LuTiSi in P4/nmm by r2SCAN → resistivity times mean free path along worst axis 55.3 ×10⁻¹⁶ Ω m², spin polarisation of current -2 %